•Si≡SiO2 dangling-bond center close to the interface between SiO2 and (110)-oriented Si0.75Ge0.25 biaxially strained to Si, 1.4 Å into the amorphous SiO2 from interface 1, total charge 0, reaction: Si• + NH3 → Si-NH2 + H by HISS (remark: one path at one site in one model; the released atom ends up bonded, not free; an end point may not be fully relaxed; the path dips below its end; not checked against measurements) => energy of the final state relative to the neutral dangling bond alone and NH3 in the gas -0.04 eV
OH-terminated amorphous Al2O3 (7.2 OH nm⁻²), Ru atom (bonded to 8 C) of intact adsorbed RuCpEt(CO)2, surface coverage 0.90 nm⁻² by PBEsol ΔSCF on r2SCAN+rVV10 geometries (remark: its lab check passed, but had no case like this; one small patch, and a learned potential made the glass; the surface is metastable, as it has a lower form; its calibration, in a metal, may not carry over; less sure for a transition metal in a compound) => core-level Ru 3d5/2 binding energy (from the vacuum level of the adsorbate-free surface, calibrated to one measured line) 286.97 eV
the reaction SiH4* → SiH3* + H* on Ru(0001) precovered with 7.9 O per nm², 1.02 nm² cell by optB88-vdW//rev-vdW-DF2 (remark: not checked against measurements; it may split as it lands) => reaction energy (each species adsorbed separately) -0.06 eV
near-interface Si dangling bond (back bonds: 2 Si, 1 O) in a HfO2/SiO2/Si(001) stack, 0.6 Å deep in Si, interface 1, top SiO2/Si(001) interface by HISS (remark: one site in one model; the same calculation in HSE06 failed its lab check) => effective correlation energy U (charge 0) 1.19 eV
Mo(PF3)5 on Si-terminated hexagonal MoSi2(10-11) by rev-vdW-DF2 => shortest bond from adsorbate Mo to surface Si 2.82 Å, longest Mo-P bond length within the adsorbate 2.39 Å, longest F-P bond length within the adsorbate 1.59 Å
Rh(110)/wz-AlN(0001)/Rh(110) heterostructure under short-circuit conditions, thickness 8 cation planes, fcc-Rh strained in plane to the ferroelectric, atomically sharp interfaces, monodomain, plane index increasing along P by r2SCAN+rVV10 (remark: not checked against measurements) => mean cation Bader charge in cation plane 7 2.40 e, mean cation Bader charge in cation plane 8 2.30 e
A-La2O3, As at the La position (As_La) by DD-RSH-CAM (remark: r2SCAN misplaces the host's 4f levels; the host's gap may be too wide) => transition level above valence band (+2/0) 3.28 eV, transition level below conduction band (+2/0) 3.00 eV
aqueous cleavage of the Ga-O bond of Ga(OH)2(H2O)-OZn(OH)(H2O)2 (a cluster model of an oxide of In, Ga, Zn or Sn, such as IGZO or ITO) by oxalic acid, 3 additional explicit waters, etchant concentration 1 mol/L, via initial coordination of the entering group to the metal by ωB97M-V/SMD//B3LYP-D4 (remark: this method missed its lab check; the vibrations don't confirm a saddle; includes the metal's uptake of water; the metal may hold too few waters; forms with a further bridge, which can be much lower, were left out) => Gibbs energy of the first transition state relative to the separated reactants (Ga-O forms, 25 °C) -18.1 kJ/mol
gaseous HfMeCl2, name: dichloro(methyl)hafnium by binary-encounter-Bethe (BEB) theory on Hartree-Fock orbitals with an ωB97M-V threshold (remark: not checked against measurements; Hartree-Fock's electronic state may differ from DFT's) => total electron-impact ionization cross section at 8 eV 0.0500 Å², total electron-impact ionization cross section at 10 eV 0.341 Å², total electron-impact ionization cross section at 12 eV 0.667 Å², total electron-impact ionization cross section at 15 eV 2.12 Å², total electron-impact ionization cross section at 20 eV 5.58 Å², total electron-impact ionization cross section at 30 eV 9.78 Å²
Ti_3/ML-WS2 (ML = monolayer), lowest-energy isomer identified, without surface reaction by rev-vdW-DF2 (remark: the same calculation in r2SCAN+rVV10 missed its lab check; rests on an intact structure that is metastable against reacting with the surface) => binding energy per atom against isolated adatoms (positive if bound) 1.59 eV, energy to detach one atom as an isolated adatom 3.25 eV, energy per atom relative to the bulk metal 1.63 eV, binding energy per atom against free atoms (positive if bound) 3.75 eV
CHF2Cl⁺ → F⁺ + CHFCl in the gas phase by ωB97M-V//ωB97X-D3(BJ) (remark: not checked against measurements; may be wrong, to judge by measurements) => dissociation energy at 0 K 10.63 eV
Si(100)-(2×1), with one H on each dimer atom, etch step (*Si)2(*SiH)SiH + HF(g) → (*Si)(*SiH)SiHF + *SiH (HF breaking the Si-Si back bond), 1.18 nm² cell by ωB97M-V//r2SCAN+rVV10 with a CCSD(T) cluster correction (remark: r2SCAN+rVV10 missed its lab check on barriers) => activation barrier (from the adsorbed state) 1.98 eV, transition-state energy (relative to the separated reactants) 1.81 eV, reverse barrier 2.23 eV, overall barrier (largest rise from any state to a later one) 1.98 eV
an isolated pair of neutral Se and W atoms, lowest electronic state found, relative to the separate atoms by scalar-relativistic CCSD(T) (remark: not checked against measurements) => interaction energy (0.6 Å apart) 1552.2 eV, interaction energy (0.7 Å apart) 857.2 eV, interaction energy (0.8 Å apart) 504.9 eV, interaction energy (0.9 Å apart) 309.9 eV
solid B3N3H3Br3 (SMILES BrB1NB(Br)NB(Br)N1), crystal of discrete molecules packed in Pnma, primitive cell of 4 f.u. by rev-vdW-DF2 (remark: this method missed its lab check on differences between like compounds; probably too high, as the crystal has no thermal expansion or disorder) => sublimation entropy at 298 K and 1 bar 186 J/(mol K)
gaseous (CH3)2SiHOSi(CH3)2 by ωB97M-V//ωB97X-D3(BJ) (remark: not checked against measurements) => adiabatic electron affinity 1.17 eV
reaction CH3OH* + O* → CH3O* + OH* on the W(110) surface by harmonic transition-state theory on optB88-vdW//rev-vdW-DF2 (remark: the same calculation in rev-vdW-DF2 missed its lab check on barriers; a lower minimum lies just before the saddle) => log10 of the forward rate constant in s⁻¹ (200 °C, per site at unit coverages) 9.9, log10 of the forward rate constant in s⁻¹ (300 °C, per site at unit coverages) 10.3, log10 of the forward rate constant in s⁻¹ (400 °C, per site at unit coverages) 10.5
a free-standing (011) film of 8 cation layers cut from polar orthorhombic (Pca21) Hf0.5Zr0.5O2, polar axis c, Hf and Zr in alternate planes, with 3 × (O replaced by NH) on each face per 37 Å² cell by PBEsol on r2SCAN+rVV10 geometries (remark: not checked against measurements; includes the effect of the field from its faces' net charge; it may have no barrier to the lower form; only metastable) => excess energy per surface area (mean of both faces, relative to the crystal and free NH3 and H2O at 0 K) 2.826 J/m², energy relative to the bulk monoclinic (P21/c) phase and free NH3 and H2O at 0 K 881.5 meV per cation
gaseous Ti(OiPr)2⁺, cation of: diisopropoxotitanium by ωB97M-V//ωB97X-D3(BJ) => ground-state spin multiplicity 2
amorphous Ga-Zn-O with Ga:Zn = 2:1, O atom (bonded to 2 Ga and 1 Zn; 2.75 Å from the defect) (the lower in shift of 2 such) at interstitial H (charge -1; as H on metal; nearest metals Ga at 1.6 Å, Zn at 1.8 Å, Ga at 2.9 Å, Ga at 3.2 Å and Zn at 3.2 Å) by r²SCAN (remark: not checked against measurements; a learned potential made the glass; usually not the lowest form at this charge; includes a lasting rearrangement of the glass; without the cell's charged background, about 0.2 eV higher per unit of positive charge; with the core hole its sign may differ) => initial-state O 1s binding-energy shift (relative to its element's mean in the defect-free film) -0.20 eV, initial-state O 1s binding-energy shift (relative to the same atom without the defect) -0.15 eV
water attack on a Si(OH)3-CH2CH2SiH3 cluster representing SiC or SiCO with Si–C bond rupture in aqueous medium, microsolvated by 3 additional waters, in pure water, direct adduct-free channel by LC-ωPBE-D3(BJ)/SMD//B3LYP-D4 (remark: this method missed its lab check; the change with temperature is unreliable) => log10 of the Eyring rate per bond in s⁻¹ (80 °C, in pure water) -18.6, log10 of the Eyring rate per bond in s⁻¹ (160 °C, in pure water) -14.5
the reaction Al(N(CH3)2)Cl2* → AlCl2* + N(CH3)2* on Al/Co-terminated CoAl(110) by rev-vdW-DF2 (remark: this method puts whole depositions too far uphill) => reaction energy (each species adsorbed separately) 0.25 eV
M-phase (P21/c) HfO2 (110) film with 8 layers of metal ions and vacuum on both sides, 2 × (O → 2 F) per face per cell, cell area 38 Å² by r2SCAN+rVV10 (remark: not checked against measurements; the k-mesh can miss a band edge) => electron affinity (from the bulk band edge, mean of both faces) 5.28 eV
the reaction CH3CH2CH* → CH3CH2C* + H* on N/Ti-terminated TiN(100) by optB88-vdW//rev-vdW-DF2 (remark: the same calculation in rev-vdW-DF2 missed its lab check) => activation barrier from the adsorbed reactant 0.95 eV
a-InGaZnO (In:Ga:Zn = 2:2:1), O atom (bonded to 3 Ga; 3.52 Å from the defect) at interstitial H (charge -1; as a hydroxyl; nearest metals Ga at 2.3 Å, In at 2.5 Å, In at 2.7 Å, In at 2.9 Å and Zn at 3.2 Å) by r²SCAN (remark: not checked against measurements; a learned potential made the glass; metals trap two of the electrons, and in HSE06 such forms are almost never as stable as charge +1; without the cell's charged background, about 0.2 eV higher per unit of positive charge; with the core hole its sign may differ) => initial-state O 1s binding-energy shift (relative to its element's mean in the defect-free film) 0.45 eV, initial-state O 1s binding-energy shift (relative to the same atom without the defect) 0.02 eV
reduced-density amorphous InGaZnO4 (ρ = 5.53 g cm⁻³), O atom (bonded to 1 Ga and 3 Zn; 3.79 Å from the defect) at interstitial H (charge -1; as a hydroxyl; nearest metals In at 2.5 Å, Ga at 2.5 Å, Ga at 2.6 Å, Zn at 2.6 Å and In at 3.1 Å) by r²SCAN (remark: such values missed their lab check; a learned potential made the glass; metals trap two of the electrons, and in HSE06 such forms are almost never as stable as charge +1; includes a lasting rearrangement of the glass) => quadrupole coupling C_Q of ¹⁷O 1.69 MHz, field-gradient asymmetry η 0.42
isolated neutral Ba–Re atom pair, lowest state found, referenced to the free atoms by scalar-relativistic CCSD(T) (remark: not checked against measurements; lacks spin-orbit coupling, which matters here) => interaction energy (1.2 Å apart) 134.5 eV, interaction energy (1.3 Å apart) 87.09 eV, interaction energy (1.4 Å apart) 56.24 eV, interaction energy (1.5 Å apart) 35.75 eV, interaction energy (1.6 Å apart) 22.41 eV, interaction energy (1.8 Å apart) 8.247 eV
a-InGaZnO (In:Ga:Zn = 4:1:1), Ga atom (neighbours O at 1.79, 1.82 and 1.87 Å; nearest metal Zn at 2.74 Å; 1.77 Å from the defect) with the most spin in its sphere at an O vacancy (charge +1; the missing O was bonded to 1 In, 1 Ga and 2 Zn; nearest metals Ga at 1.8 Å, In at 2.3 Å, Zn at 2.3 Å, Zn at 2.5 Å and Zn at 3.4 Å) by r²SCAN (remark: not checked against measurements; a learned potential made the glass; it may ionize in a larger cell; this method's Ga and In couplings were 30 to 70% too small in two measured radicals; the isotropic part lacks core polarization; this form is never the stable one in HSE06) => isotropic ⁶⁹Ga hyperfine coupling 1543 MHz, principal ⁶⁹Ga hyperfine value (smallest in size) 1480 MHz, principal ⁶⁹Ga hyperfine value (middle in size) 1482 MHz, principal ⁶⁹Ga hyperfine value (largest in size) 1668 MHz
hexagonal Ba1 Cu1 in P6_3/mmc, r2SCAN-optimized geometry by r2SCAN + Boltzmann transport with a constant mean free path (remark: this method missed its lab check; without dispersion, so weakly bound layers or chains may lie too far apart; a component's sign depends on the scattering that is assumed; the bands' parts of the mean Hall coefficient nearly cancel, so unequal scattering could change even its sign) => ordinary weak-field Hall coefficient at 295 K (negative if electron-like) (field along a) -4.53 ×10⁻¹⁰ m³/C, ordinary weak-field Hall coefficient at 295 K (negative if electron-like) (field along c) -2.80 ×10⁻¹⁰ m³/C, ordinary weak-field Hall coefficient at 295 K (negative if electron-like) (averaged over directions) -3.95 ×10⁻¹⁰ m³/C
isolated neutral Mg–Ba atom pair, energetically lowest electronic state obtained by scalar-relativistic r2SCAN => energy of the next electron configuration found above the lowest (0.2 Å apart) 0.25 eV, energy of the next electron configuration found above the lowest (0.25 Å apart) 0.21 eV, energy of the next electron configuration found above the lowest (0.3 Å apart) 0.15 eV, energy of the next electron configuration found above the lowest (0.35 Å apart) 0.55 eV, energy of the next electron configuration found above the lowest (0.4 Å apart) 0.46 eV, energy of the next electron configuration found above the lowest (0.45 Å apart) 0.38 eV
gas-phase reaction Ru(Me-amd)3 → Ru(Me-amd)2 + Me-amd, Me-amd: N,N'-dimethylacetamidinato by ωB97M(2)//PBE0-D3(BJ) (remark: not checked against measurements) => bond dissociation enthalpy at 298 K 295.1 kJ/mol
amorphous SiBCN with 8% H (modelled as Si28B24N54C8H10), reaction B-N + NH3 → B-NH2 + H-N of one molecule with one B-N bond, at one 1.48 Å bond picked for a low transition state, with the attacked B bonded to 2 N and 1 C, and the leaving N to 2 B and 1 Si at angles of 102° and 112° to the bond by r2SCAN+rVV10 (remark: not checked against measurements; the glass is a bond-switching model; this glass's gap and easiest reactions may be those of defects) => energy of the molecule beside the bond before it reacts (relative to the free gas and the empty glass) -0.50 eV
Na single atom + V_S(top) in free-standing 1H-TaS2 monolayer, at the first-order saddle point of the penetration path by rev-vdW-DF2 => deformation energy of the sheet 4.06 eV